Relaxed structures from a DFT study of an adlayer of Me-amd on Al/Cu-terminated η2-CuAl(001) (axes b < c < a)

They can include metastable forms and reference structures, such as a clean host or a free molecule. Learned potentials proposed many of the starting structures, and made any amorphous part.

A slab (Al60C8Cu55H18N4), relaxed in rev-vdW-DF2 with the first 80 atoms held:
145
Lattice="11.861 0 0 -5.7262 10.3872 0 0 0 30" pbc="T T F"
Al 3.222 1.439 6
Cu 5.719 1.651 6.026
Al -0.295 3.516 6
Cu 2.202 3.728 6.026
Al 8.048 5.594 6
Cu -1.315 5.806 6.026
Al 4.531 7.671 6
Cu 7.028 7.883 6.026
Al 1.013 9.749 6
Cu 3.511 9.961 6.026
Al 8.217 1.863 6.053
Al 4.699 3.94 6.053
Al 1.182 6.018 6.053
Al -2.335 8.095 6.053
Al 6.008 10.173 6.053
Cu 1.074 1.818 7.314
Cu 9.417 3.895 7.314
Cu 5.9 5.973 7.314
Cu 2.382 8.05 7.314
Cu -1.135 10.128 7.314
Cu 10.333 1.429 7.399
Cu 6.815 3.507 7.399
Cu 3.298 5.584 7.399
Cu -0.219 7.662 7.399
Cu -3.737 9.739 7.399
Al 5.745 1.694 8.638
Al 2.228 3.772 8.638
Al -1.29 5.849 8.638
Al 7.054 7.926 8.638
Al 3.536 10.004 8.638
Al 2.954 0.985 8.86
Al -0.563 3.063 8.86
Al 7.78 5.14 8.86
Al 4.263 7.217 8.86
Al 0.745 9.295 8.86
Al 0.163 0.276 9.083
Al 8.507 2.353 9.083
Al 4.989 4.431 9.083
Al 1.472 6.508 9.083
Al -2.046 8.586 9.083
Cu 7.436 0.541 10.321
Cu 3.919 2.618 10.321
Cu 0.401 4.696 10.321
Cu -3.116 6.773 10.321
Cu 5.227 8.851 10.321
Cu 4.834 0.152 10.406
Cu 1.317 2.229 10.406
Cu -2.201 4.307 10.406
Cu 6.143 6.384 10.406
Cu 2.625 8.462 10.406
Al 9.552 0.107 11.668
Cu 0.189 0.319 11.694
Al 2.686 0.531 11.72
Al 6.035 2.185 11.668
Cu 8.532 2.397 11.694
Al -0.832 2.608 11.72
Al 2.517 4.262 11.668
Cu 5.015 4.474 11.694
Al 7.512 4.686 11.72
Al -1 6.34 11.668
Cu 1.497 6.551 11.694
Al 3.995 6.763 11.72
Al -4.518 8.417 11.668
Cu -2.02 8.629 11.694
Al 0.477 8.841 11.72
Cu 7.404 0.486 12.982
Cu 3.886 2.564 12.982
Cu 0.369 4.641 12.982
Cu -3.148 6.718 12.982
Cu 5.195 8.796 12.982
Cu 4.802 0.097 13.067
Cu 1.284 2.175 13.067
Cu -2.233 4.252 13.067
Cu 6.111 6.33 13.067
Cu 2.593 8.407 13.067
Al 0.214 0.362 14.305
Al 8.557 2.44 14.305
Al 5.04 4.517 14.305
Al 1.523 6.595 14.305
Al -1.995 8.672 14.305
Al 5.778 1.776 14.521
Al 2.27 3.845 14.532
Al -1.232 5.917 14.517
Al 7.052 7.981 14.566
Al 3.582 10.026 14.573
Al 2.981 1.035 14.749
Al -0.536 3.108 14.749
Al 7.814 5.148 14.703
Al 4.285 7.253 14.727
Al 0.737 9.331 14.703
Cu -3.79 9.587 16.048
Cu 7.667 0.934 16.069
Cu 10.224 1.304 16.059
Cu 6.756 3.346 16.083
Cu 3.225 5.46 16.079
Cu -2.884 7.163 16.061
Cu -0.333 7.533 16.077
Cu 4.184 3.064 16.185
Cu 0.665 5.143 16.185
Cu 5.5 9.316 16.245
Al 0.576 0.97 17.113
Al 5.468 5.238 17.066
Al 1.944 7.325 17.05
Cu 3.042 1.109 17.245
Cu -0.491 3.198 17.242
Cu 7.894 5.249 17.174
Al -1.56 5.394 17.241
Cu 4.39 7.443 17.221
Cu 0.779 9.45 17.172
Al 5.482 1.246 17.252
Al 1.989 3.364 17.287
Al 8.824 2.815 17.463
Al 7.011 7.674 17.518
Al -1.791 9.089 17.463
Al 3.33 9.845 17.547
N 8.528 2.334 19.338
N -2.049 8.506 19.316
N 8.96 0.006 19.43
H 7.791 4.296 19.407
N -4.337 7.928 19.387
H -0.053 9.127 19.464
H 5.467 7.728 19.656
H 3.29 8.313 19.679
C 8.703 1.19 20.016
C -3.136 8.073 19.97
C 8.102 3.508 20.114
C -0.806 8.62 20.089
C 6.38 7.641 20.261
C 3.216 9.213 20.307
H -0.386 7.633 20.357
H 8.919 3.93 20.726
H 6.394 6.614 20.668
H 7.236 3.29 20.76
H 2.277 9.136 20.881
H -0.936 9.219 21.005
H 4.063 9.195 21.011
H 6.307 8.359 21.094
C -2.984 7.718 21.435
C 8.57 1.23 21.524
H -2.045 7.175 21.6
H 7.52 1.066 21.824
H -3.803 7.093 21.797
H 8.88 2.198 21.927
H 9.173 0.455 22.006
H -2.948 8.626 22.059

A slab (Al60C12Cu55H27N6), relaxed in rev-vdW-DF2 with the first 80 atoms held:
160
Lattice="11.861 0 0 -5.7262 10.3872 0 0 0 30" pbc="T T F"
Al 3.222 1.439 6
Cu 5.719 1.651 6.026
Al -0.295 3.516 6
Cu 2.202 3.728 6.026
Al 8.048 5.594 6
Cu -1.315 5.806 6.026
Al 4.531 7.671 6
Cu 7.028 7.883 6.026
Al 1.013 9.749 6
Cu 3.511 9.961 6.026
Al 8.217 1.863 6.053
Al 4.699 3.94 6.053
Al 1.182 6.018 6.053
Al -2.335 8.095 6.053
Al 6.008 10.173 6.053
Cu 1.074 1.818 7.314
Cu 9.417 3.895 7.314
Cu 5.9 5.973 7.314
Cu 2.382 8.05 7.314
Cu -1.135 10.128 7.314
Cu 10.333 1.429 7.399
Cu 6.815 3.507 7.399
Cu 3.298 5.584 7.399
Cu -0.219 7.662 7.399
Cu -3.737 9.739 7.399
Al 5.745 1.694 8.638
Al 2.228 3.772 8.638
Al -1.29 5.849 8.638
Al 7.054 7.926 8.638
Al 3.536 10.004 8.638
Al 2.954 0.985 8.86
Al -0.563 3.063 8.86
Al 7.78 5.14 8.86
Al 4.263 7.217 8.86
Al 0.745 9.295 8.86
Al 0.163 0.276 9.083
Al 8.507 2.353 9.083
Al 4.989 4.431 9.083
Al 1.472 6.508 9.083
Al -2.046 8.586 9.083
Cu 7.436 0.541 10.321
Cu 3.919 2.618 10.321
Cu 0.401 4.696 10.321
Cu -3.116 6.773 10.321
Cu 5.227 8.851 10.321
Cu 4.834 0.152 10.406
Cu 1.317 2.229 10.406
Cu -2.201 4.307 10.406
Cu 6.143 6.384 10.406
Cu 2.625 8.462 10.406
Al 9.552 0.107 11.668
Cu 0.189 0.319 11.694
Al 2.686 0.531 11.72
Al 6.035 2.185 11.668
Cu 8.532 2.397 11.694
Al -0.832 2.608 11.72
Al 2.517 4.262 11.668
Cu 5.015 4.474 11.694
Al 7.512 4.686 11.72
Al -1 6.34 11.668
Cu 1.497 6.551 11.694
Al 3.995 6.763 11.72
Al -4.518 8.417 11.668
Cu -2.02 8.629 11.694
Al 0.477 8.841 11.72
Cu 7.404 0.486 12.982
Cu 3.886 2.564 12.982
Cu 0.369 4.641 12.982
Cu -3.148 6.718 12.982
Cu 5.195 8.796 12.982
Cu 4.802 0.097 13.067
Cu 1.284 2.175 13.067
Cu -2.233 4.252 13.067
Cu 6.111 6.33 13.067
Cu 2.593 8.407 13.067
Al 0.214 0.362 14.305
Al 8.557 2.44 14.305
Al 5.04 4.517 14.305
Al 1.523 6.595 14.305
Al -1.995 8.672 14.305
Al 2.266 3.826 14.544
Al -1.26 5.944 14.513
Al 7.095 8.006 14.521
Al 5.773 1.738 14.561
Al 3.548 10.017 14.586
Al 2.965 1.016 14.713
Al -0.573 3.105 14.691
Al 7.8 5.175 14.727
Al 4.309 7.227 14.715
Al 0.755 9.316 14.707
Cu 10.239 1.298 16.007
Cu 7.658 0.953 16.139
Cu 4.147 3.047 16.113
Cu 6.753 3.349 16.069
Cu 0.639 5.096 16.052
Cu 3.233 5.443 16.079
Cu -0.272 7.505 16.09
Cu -3.81 9.597 16.067
Cu -2.871 7.207 16.181
Cu 5.463 9.287 16.185
Al 0.606 1.035 17.071
Cu -0.479 3.201 17.149
Al -1.537 9.402 17.052
Cu 3.045 1.184 17.195
Cu 7.859 5.221 17.206
Al -1.558 5.374 17.209
Cu 4.235 7.409 17.188
Al 6.705 7.389 17.197
Cu 0.928 9.393 17.185
Al 8.858 2.812 17.432
Al 5.576 1.524 17.52
Al 2.041 3.581 17.471
Al 5.313 4.869 17.46
Al 1.786 6.951 17.486
Al 3.37 9.832 17.551
N 8.977 2.359 19.343
N 1.389 6.37 19.336
N 9.54 0.067 19.367
N 5.715 2.062 19.403
N 1.943 4.076 19.361
N 5.175 4.362 19.359
H 4.264 6.234 19.519
H 6 0.005 19.602
H 8.082 4.228 19.65
H 1.155 8.428 19.585
H 4.102 8.406 19.645
H 2.837 2.209 19.676
C 9.494 1.277 19.945
C 1.448 5.177 19.946
C 5.5 3.237 20.015
C 0.914 7.505 20.136
C 2.158 2.896 20.207
C 8.787 3.558 20.169
C 4.8 5.525 20.17
C 4.321 9.342 20.18
C 5.978 0.894 20.25
H -2.138 4.133 20.302
H -0.183 7.496 20.28
H 5.418 9.376 20.315
H 1.225 2.334 20.399
H 5.68 6.056 20.58
H 6.96 0.948 20.753
H 5.189 0.735 21.006
H 4.123 5.261 20.998
H 1.408 7.561 21.121
H 2.619 3.157 21.173
H 8.369 3.32 21.16
H 3.836 9.292 21.17
C 10.077 1.426 21.336
C 0.903 5.07 21.356
H 10.956 0.782 21.455
H 10.383 2.459 21.531
C 5.62 3.302 21.526
H 0.012 5.7 21.47
H 0.625 4.04 21.6
H 6.002 4.277 21.849
H 6.29 2.529 21.912
H 4.639 3.154 22.009
H 9.354 1.136 22.118
H 1.639 5.407 22.106

A slab (Al60C12Cu55H27N6), relaxed in rev-vdW-DF2 with the first 80 atoms held:
160
Lattice="11.861 0 0 -5.7262 10.3872 0 0 0 30" pbc="T T F"
Al 3.222 1.439 6
Cu 5.719 1.651 6.026
Al -0.295 3.516 6
Cu 2.202 3.728 6.026
Al 8.048 5.594 6
Cu -1.315 5.806 6.026
Al 4.531 7.671 6
Cu 7.028 7.883 6.026
Al 1.013 9.749 6
Cu 3.511 9.961 6.026
Al 8.217 1.863 6.053
Al 4.699 3.94 6.053
Al 1.182 6.018 6.053
Al -2.335 8.095 6.053
Al 6.008 10.173 6.053
Cu 1.074 1.818 7.314
Cu 9.417 3.895 7.314
Cu 5.9 5.973 7.314
Cu 2.382 8.05 7.314
Cu -1.135 10.128 7.314
Cu 10.333 1.429 7.399
Cu 6.815 3.507 7.399
Cu 3.298 5.584 7.399
Cu -0.219 7.662 7.399
Cu -3.737 9.739 7.399
Al 5.745 1.694 8.638
Al 2.228 3.772 8.638
Al -1.29 5.849 8.638
Al 7.054 7.926 8.638
Al 3.536 10.004 8.638
Al 2.954 0.985 8.86
Al -0.563 3.063 8.86
Al 7.78 5.14 8.86
Al 4.263 7.217 8.86
Al 0.745 9.295 8.86
Al 0.163 0.276 9.083
Al 8.507 2.353 9.083
Al 4.989 4.431 9.083
Al 1.472 6.508 9.083
Al -2.046 8.586 9.083
Cu 7.436 0.541 10.321
Cu 3.919 2.618 10.321
Cu 0.401 4.696 10.321
Cu -3.116 6.773 10.321
Cu 5.227 8.851 10.321
Cu 4.834 0.152 10.406
Cu 1.317 2.229 10.406
Cu -2.201 4.307 10.406
Cu 6.143 6.384 10.406
Cu 2.625 8.462 10.406
Al 9.552 0.107 11.668
Cu 0.189 0.319 11.694
Al 2.686 0.531 11.72
Al 6.035 2.185 11.668
Cu 8.532 2.397 11.694
Al -0.832 2.608 11.72
Al 2.517 4.262 11.668
Cu 5.015 4.474 11.694
Al 7.512 4.686 11.72
Al -1 6.34 11.668
Cu 1.497 6.551 11.694
Al 3.995 6.763 11.72
Al -4.518 8.417 11.668
Cu -2.02 8.629 11.694
Al 0.477 8.841 11.72
Cu 7.404 0.486 12.982
Cu 3.886 2.564 12.982
Cu 0.369 4.641 12.982
Cu -3.148 6.718 12.982
Cu 5.195 8.796 12.982
Cu 4.802 0.097 13.067
Cu 1.284 2.175 13.067
Cu -2.233 4.252 13.067
Cu 6.111 6.33 13.067
Cu 2.593 8.407 13.067
Al 0.214 0.362 14.305
Al 8.557 2.44 14.305
Al 5.04 4.517 14.305
Al 1.523 6.595 14.305
Al -1.995 8.672 14.305
Al 5.782 1.788 14.514
Al -1.258 5.933 14.514
Al 2.255 3.795 14.578
Al 7.08 7.956 14.575
Al 3.571 10.037 14.563
Al 2.998 1.007 14.713
Al -0.574 3.097 14.711
Al 7.822 5.152 14.72
Al 4.282 7.25 14.703
Al 0.736 9.325 14.711
Cu 3.188 5.482 16.026
Cu -3.844 9.627 16.028
Cu 7.678 0.923 16.063
Cu 10.267 1.276 16.073
Cu 6.762 3.355 16.096
Cu 0.636 5.07 16.084
Cu -0.277 7.483 16.079
Cu 5.451 9.278 16.132
Cu 4.17 3.094 16.181
Cu -2.878 7.212 16.197
Al 5.425 5.276 17.043
Al -1.631 9.314 17.049
Cu 2.996 1.198 17.182
Al 5.519 1.277 17.24
Cu -0.416 3.118 17.197
Al -1.566 5.299 17.205
Cu 7.855 5.291 17.201
Cu 4.262 7.447 17.185
Cu 0.872 9.38 17.183
Al 0.514 0.762 17.468
Al 8.846 2.778 17.467
Al 2.048 3.559 17.533
Al 1.794 6.994 17.482
Al 6.851 7.768 17.533
Al 3.338 9.797 17.515
N 8.418 2.217 19.313
N 2.489 4.29 19.305
N 1.355 6.342 19.297
N 0.465 0.236 19.361
H 4.102 2.962 19.363
H 7.479 4.086 19.352
H 0.211 8.093 19.408
N -4.583 8.362 19.359
N 3.41 10.358 19.392
H 7.857 6.361 19.542
H -0.54 2.059 19.594
H 4.257 8.455 19.608
C 1.868 5.292 19.95
C 8.661 1.078 19.982
C -4.755 9.544 19.975
C 7.772 3.299 20.064
C 3.444 3.484 20.074
C 0.478 7.241 20.052
C 0.079 1.378 20.201
C -4.004 7.275 20.154
C 3.781 9.22 20.243
H -0.464 6.74 20.343
H -2.951 7.467 20.431
H 0.948 1.965 20.55
H 6.852 2.969 20.576
H 2.965 2.702 20.694
H 4.076 4.113 20.724
H 2.907 8.747 20.724
H 8.448 3.759 20.809
H 0.955 7.642 20.963
H 4.508 9.502 21.023
H -0.515 1.07 21.077
H 7.28 7.071 21.073
C -4.326 9.65 21.424
C 8.326 1.052 21.459
C 1.715 5.23 21.455
H 7.229 1.051 21.58
H -3.33 9.204 21.552
H 0.653 5.34 21.722
H 1.449 0.299 21.766
H 2.07 4.281 21.866
H 8.716 0.17 21.969
H 8.705 1.947 21.971
H 2.258 6.051 21.951
H -5.01 9.098 22.09

A slab (Al60C16Cu55H36N8), relaxed in rev-vdW-DF2 with the first 80 atoms held:
175
Lattice="11.861 0 0 -5.7262 10.3872 0 0 0 30" pbc="T T F"
Al 3.222 1.439 6
Cu 5.719 1.651 6.026
Al -0.295 3.516 6
Cu 2.202 3.728 6.026
Al 8.048 5.594 6
Cu -1.315 5.806 6.026
Al 4.531 7.671 6
Cu 7.028 7.883 6.026
Al 1.013 9.749 6
Cu 3.511 9.961 6.026
Al 8.217 1.863 6.053
Al 4.699 3.94 6.053
Al 1.182 6.018 6.053
Al -2.335 8.095 6.053
Al 6.008 10.173 6.053
Cu 1.074 1.818 7.314
Cu 9.417 3.895 7.314
Cu 5.9 5.973 7.314
Cu 2.382 8.05 7.314
Cu -1.135 10.128 7.314
Cu 10.333 1.429 7.399
Cu 6.815 3.507 7.399
Cu 3.298 5.584 7.399
Cu -0.219 7.662 7.399
Cu -3.737 9.739 7.399
Al 5.745 1.694 8.638
Al 2.228 3.772 8.638
Al -1.29 5.849 8.638
Al 7.054 7.926 8.638
Al 3.536 10.004 8.638
Al 2.954 0.985 8.86
Al -0.563 3.063 8.86
Al 7.78 5.14 8.86
Al 4.263 7.217 8.86
Al 0.745 9.295 8.86
Al 0.163 0.276 9.083
Al 8.507 2.353 9.083
Al 4.989 4.431 9.083
Al 1.472 6.508 9.083
Al -2.046 8.586 9.083
Cu 7.436 0.541 10.321
Cu 3.919 2.618 10.321
Cu 0.401 4.696 10.321
Cu -3.116 6.773 10.321
Cu 5.227 8.851 10.321
Cu 4.834 0.152 10.406
Cu 1.317 2.229 10.406
Cu -2.201 4.307 10.406
Cu 6.143 6.384 10.406
Cu 2.625 8.462 10.406
Al 9.552 0.107 11.668
Cu 0.189 0.319 11.694
Al 2.686 0.531 11.72
Al 6.035 2.185 11.668
Cu 8.532 2.397 11.694
Al -0.832 2.608 11.72
Al 2.517 4.262 11.668
Cu 5.015 4.474 11.694
Al 7.512 4.686 11.72
Al -1 6.34 11.668
Cu 1.497 6.551 11.694
Al 3.995 6.763 11.72
Al -4.518 8.417 11.668
Cu -2.02 8.629 11.694
Al 0.477 8.841 11.72
Cu 7.404 0.486 12.982
Cu 3.886 2.564 12.982
Cu 0.369 4.641 12.982
Cu -3.148 6.718 12.982
Cu 5.195 8.796 12.982
Cu 4.802 0.097 13.067
Cu 1.284 2.175 13.067
Cu -2.233 4.252 13.067
Cu 6.111 6.33 13.067
Cu 2.593 8.407 13.067
Al 0.214 0.362 14.305
Al 8.557 2.44 14.305
Al 5.04 4.517 14.305
Al 1.523 6.595 14.305
Al -1.995 8.672 14.305
Al 3.582 10.106 14.486
Al 5.76 1.722 14.569
Al 2.25 3.801 14.572
Al -1.269 5.899 14.563
Al 7.078 7.956 14.583
Al 2.97 1.009 14.706
Al -0.548 3.078 14.683
Al 7.792 5.176 14.701
Al 4.243 7.248 14.708
Al 0.775 9.294 14.687
Cu 6.709 3.387 16.008
Cu 7.68 0.959 16.131
Cu 10.26 1.289 16.063
Cu 4.137 2.997 16.137
Cu 0.629 5.12 16.112
Cu 3.246 5.394 16.078
Cu -2.894 7.23 16.136
Cu -0.293 7.504 16.078
Cu 5.465 9.242 16.062
Cu -3.801 9.616 16.077
Al 8.94 3.232 16.991
Cu -0.483 3.242 17.137
Cu 0.803 9.414 17.14
Al 3.252 9.389 17.101
Cu 3.022 1.131 17.2
Cu 7.715 5.424 17.166
Cu 4.482 7.212 17.17
Al 0.51 0.847 17.4
Al 1.837 6.927 17.431
Al 5.549 1.382 17.482
Al 2.005 3.548 17.529
Al 5.311 4.798 17.514
Al -1.509 5.692 17.509
Al -1.684 9.088 17.477
Al 6.887 7.83 17.557
N -0.045 0.358 19.235
H 7.534 0.392 19.152
N 6.173 1.97 19.26
H -0.582 2.372 19.327
N 2.039 4.136 19.434
N 5.29 4.149 19.388
N -1.52 6.204 19.413
N 1.75 6.482 19.353
N 6.841 8.523 19.401
N -1.75 8.561 19.398
H 1.189 8.492 19.504
H 3.463 0.191 19.567
H -1.904 4.165 19.629
H 2.173 2.063 19.653
H 4.582 6.092 19.736
H 7.797 6.71 19.824
C 7.091 1.042 19.922
H 10 1.282 19.88
C -0.769 1.445 19.894
C 6.246 9.61 19.921
C 5.826 3.06 19.957
C 1.899 5.333 20.03
C -1.56 7.396 20.036
C 1.671 7.724 20.13
C -1.96 9.751 20.229
C 2.213 2.96 20.292
C -1.593 5.01 20.262
C 4.903 5.208 20.312
H 7.914 1.572 20.43
C 7.281 7.519 20.363
H 2.679 8.107 20.388
H 6.595 0.383 20.661
H -0.624 4.734 20.712
H 3.195 2.946 20.798
H -1.047 10.077 20.757
H -0.441 1.61 20.933
H 6.453 7.069 20.921
H 4.081 4.894 20.962
H 5.735 5.499 20.965
H -2.761 9.611 20.977
H 1.42 2.86 21.051
H -2.344 5.11 21.066
H 1.085 7.628 21.051
H -3.897 7.958 21.102
C 5.693 9.555 21.334
H 4.698 10.019 21.364
C 6.082 3.07 21.455
C -1.402 7.414 21.548
C 1.92 5.415 21.552
H 7.006 3.631 21.686
H 5.595 8.53 21.702
H 6.197 2.058 21.853
H 2.555 6.244 21.89
H -0.772 6.587 21.888
H -0.951 8.352 21.891
H 5.266 3.556 22.002
H 2.286 4.497 22.02
H 0.913 5.6 21.952
H -5.529 10.107 22.044
H -2.367 7.307 22.068

A slab (Al60C16Cu55H36N8), relaxed in rev-vdW-DF2 with the first 80 atoms held:
175
Lattice="11.861 0 0 -5.7262 10.3872 0 0 0 30" pbc="T T F"
Al 3.222 1.439 6
Cu 5.719 1.651 6.026
Al -0.295 3.516 6
Cu 2.202 3.728 6.026
Al 8.048 5.594 6
Cu -1.315 5.806 6.026
Al 4.531 7.671 6
Cu 7.028 7.883 6.026
Al 1.013 9.749 6
Cu 3.511 9.961 6.026
Al 8.217 1.863 6.053
Al 4.699 3.94 6.053
Al 1.182 6.018 6.053
Al -2.335 8.095 6.053
Al 6.008 10.173 6.053
Cu 1.074 1.818 7.314
Cu 9.417 3.895 7.314
Cu 5.9 5.973 7.314
Cu 2.382 8.05 7.314
Cu -1.135 10.128 7.314
Cu 10.333 1.429 7.399
Cu 6.815 3.507 7.399
Cu 3.298 5.584 7.399
Cu -0.219 7.662 7.399
Cu -3.737 9.739 7.399
Al 5.745 1.694 8.638
Al 2.228 3.772 8.638
Al -1.29 5.849 8.638
Al 7.054 7.926 8.638
Al 3.536 10.004 8.638
Al 2.954 0.985 8.86
Al -0.563 3.063 8.86
Al 7.78 5.14 8.86
Al 4.263 7.217 8.86
Al 0.745 9.295 8.86
Al 0.163 0.276 9.083
Al 8.507 2.353 9.083
Al 4.989 4.431 9.083
Al 1.472 6.508 9.083
Al -2.046 8.586 9.083
Cu 7.436 0.541 10.321
Cu 3.919 2.618 10.321
Cu 0.401 4.696 10.321
Cu -3.116 6.773 10.321
Cu 5.227 8.851 10.321
Cu 4.834 0.152 10.406
Cu 1.317 2.229 10.406
Cu -2.201 4.307 10.406
Cu 6.143 6.384 10.406
Cu 2.625 8.462 10.406
Al 9.552 0.107 11.668
Cu 0.189 0.319 11.694
Al 2.686 0.531 11.72
Al 6.035 2.185 11.668
Cu 8.532 2.397 11.694
Al -0.832 2.608 11.72
Al 2.517 4.262 11.668
Cu 5.015 4.474 11.694
Al 7.512 4.686 11.72
Al -1 6.34 11.668
Cu 1.497 6.551 11.694
Al 3.995 6.763 11.72
Al -4.518 8.417 11.668
Cu -2.02 8.629 11.694
Al 0.477 8.841 11.72
Cu 7.404 0.486 12.982
Cu 3.886 2.564 12.982
Cu 0.369 4.641 12.982
Cu -3.148 6.718 12.982
Cu 5.195 8.796 12.982
Cu 4.802 0.097 13.067
Cu 1.284 2.175 13.067
Cu -2.233 4.252 13.067
Cu 6.111 6.33 13.067
Cu 2.593 8.407 13.067
Al 0.214 0.362 14.305
Al 8.557 2.44 14.305
Al 5.04 4.517 14.305
Al 1.523 6.595 14.305
Al -1.995 8.672 14.305
Al 3.583 10.105 14.483
Al 5.758 1.721 14.57
Al 2.25 3.8 14.575
Al -1.268 5.899 14.563
Al 7.08 7.957 14.584
Al 2.97 1.009 14.711
Al -0.546 3.081 14.687
Al 7.792 5.175 14.696
Al 4.243 7.249 14.71
Al 0.775 9.294 14.687
Cu 6.711 3.386 16.005
Cu 7.682 0.957 16.127
Cu 10.262 1.289 16.053
Cu 4.136 2.995 16.142
Cu 0.632 5.117 16.117
Cu 3.249 5.395 16.078
Cu -2.889 7.233 16.138
Cu -0.287 7.503 16.076
Cu 5.469 9.242 16.063
Cu -3.803 9.618 16.085
Al 8.949 3.243 16.97
Cu -0.474 3.231 17.147
Cu 0.808 9.414 17.141
Al 3.256 9.384 17.096
Cu 3.022 1.127 17.208
Cu 7.723 5.423 17.159
Cu 4.491 7.212 17.172
Al 0.495 0.839 17.421
Al 1.843 6.925 17.437
Al 5.553 1.385 17.487
Al 2.006 3.548 17.54
Al 5.317 4.804 17.507
Al -1.502 5.69 17.504
Al -1.675 9.086 17.478
Al 6.893 7.825 17.561
H 7.571 0.42 19.128
H 10.446 1.882 19.108
N -0.065 0.298 19.237
N 6.197 1.987 19.252
N 2.057 4.138 19.443
N 5.314 4.165 19.382
N -1.475 6.192 19.406
N 1.787 6.486 19.364
N -1.705 8.549 19.398
N 6.932 8.503 19.415
H 1.251 8.503 19.524
H 3.483 0.171 19.593
H -1.78 4.138 19.614
H 2.158 2.062 19.662
H 4.599 6.107 19.727
H 7.608 6.556 19.786
C 7.144 1.077 19.901
C 10.906 1.26 19.892
C 5.861 3.082 19.948
C 1.937 5.336 20.04
C -1.501 7.382 20.03
C 6.423 9.617 19.962
C 1.745 7.731 20.137
C -1.9 9.734 20.24
C 2.219 2.958 20.299
C -1.515 4.995 20.252
C 4.939 5.231 20.305
H 10.092 0.758 20.44
H 7.977 1.623 20.372
C 7.32 7.457 20.352
H 2.765 8.105 20.36
H -0.428 1.942 20.584
H 6.677 0.426 20.665
H -0.544 4.755 20.716
H -0.97 10.074 20.73
H 3.206 2.929 20.797
H 5.782 5.538 20.934
H 4.135 4.915 20.975
H -2.282 5.068 21.045
H 6.504 7.196 21.038
H -3.688 7.764 20.965
H -2.664 9.578 21.021
H 1.432 2.872 21.068
H 1.189 7.645 21.078
C 6.148 3.106 21.44
C -1.301 7.403 21.539
C 6.204 9.657 21.464
H 7.068 3.683 21.648
C 1.982 5.415 21.563
H 5.271 9.132 21.737
H -0.005 0.297 21.832
H 6.285 2.1 21.844
H 2.62 6.245 21.894
H -0.682 6.563 21.864
H -0.821 8.332 21.863
H 5.335 3.586 21.998
H 2.358 4.498 22.021
H 0.981 5.595 21.98
H -4.84 9.164 22.004
H -2.252 7.319 22.09
